crystal; symmetry; system; method; remark; result
GaAs; F-43m; Ge on As's site at the coherent twin boundary on (111), a rotation twin, charge -1, relative to its site in the bulk on the polar fault's lower-energy side; r2SCAN (VASP); "not checked against measurements; uncertain by about 0.005 eV from the potential step across the fault"; "E_seg (hexagonal stacking, 1.2 Å from the fault midplane toward the cation face) 0.015 eV; relative energy of the site in a cubic-stacked layer 2.1 Å from the fault centre towards the anion-terminated face 0.009 eV; site energy at 4.5 Å from the fault center toward the cation face (cubic stacking) 0.000 eV; relative energy of the site in a cubic-stacked layer 5.3 Å from the fault centre towards the anion-terminated face 0.000 eV"
GaP; No. 216; Sb_P at the (110) APB, after sliding sideways from the ideal structure, charge 0, relative to its site in the bulk; HSE06 on r2SCAN geometries (VASP); "not checked against measurements; the reference site may not be converged"; "segregation energy at a site with 1 phosphorus and 3 gallium neighbours, 1.0 Å from the fault centre -0.187 eV; site energy at 2.9 Å from the fault center with 4 Ga neighbors 0.097 eV"